First-principles data

RbFeCl3 (I4132) by DFT-r2SCAN => E_f -1.5 eV per atom
NaSbBr₆ (R3) by r²SCAN+rVV10 => E_f -0.8 eV per atom
ZnLiBO₃ (Cm) by DFT-HSE06 => E_f -2.2 eV per atom
CeRh3B2 (P6/mmm) by DFT-PBE => E_f -0.7 eV per atom
Ru₂CeB₂C (I4/mmm), non-spin-polarized by DFT-r2SCAN => E_f -0.4 eV per atom
ZnIn2Br4 (P21) by r²SCAN+rVV10 => E_f -0.8 eV per atom
AuNaSe (Cmme), non-spin-polarized by r²SCAN+rVV10 => E_f -0.7 eV per atom
HgTlCl₃ (P3₁21) by r²SCAN+rVV10 => E_f -1.0 eV per atom
FeLiK₂F₆ (P4/mmm) by r²SCAN+U => E_f -3.0 eV per atom
MnLu₆Sb₂ (P6̄2m) by DFT-r2SCAN => E_f -0.6 eV per atom
Ru₂BaO₆ (Fm3̄m) by DFT-r2SCAN => E_f -1.5 eV per atom
LuBiB₂O₆ (P2₁) by DFT-r2SCAN => E_f -2.6 eV per atom
PtBa₂O₂ (R3̄m) by DFT-HSE06 => E_f -2.0 eV per atom
CoPbCl₄ (I4̄2d) by r²SCAN+U+rVV10 => E_f -1.2 eV per atom
Ruddlesden-Popper Al₂La₂SrO₇ (I4/mmm) by DFT-r2SCAN => E_f -3.5 eV per atom
SnCl₂ (Fm3̄m) by r²SCAN+rVV10 => E_f -1.1 eV per atom; vs observed: SnCl2 (Pnma): formation enthalpy -325.1 kJ/mol (298 K)